First-principles data

* K2Na2IO6 (C2/m): r2SCAN effective DOS Nv (T = 300 K) 1.5e+21 cm⁻³, splitting between the top valence band and the next same-spin band 0.00 eV, separation of the valence-band edges of the two spin channels 0.11 eV
* tetragonal Mg30NiTiO32 (#123): r2SCAN+U effective DOS Nv (T = 300 K) 2.3e+20 cm⁻³, splitting between the top valence band and the next same-spin band 1.21 eV, separation of the valence-band edges of the two spin channels 1.02 eV
* monoclinic NaBa2Ni3O6 (#12): r2SCAN+U effective DOS Nv (T = 300 K) 6.9e+20 cm⁻³, splitting between the top valence band and the next same-spin band 0.01 eV, separation of the valence-band edges of the two spin channels 0.17 eV
* triclinic KMn(PO4)2 (#2): r2SCAN+U effective DOS Nv (T = 300 K) 3.5e+20 cm⁻³, splitting between the top valence band and the next same-spin band 0.08 eV, separation of the valence-band edges of the two spin channels 0.33 eV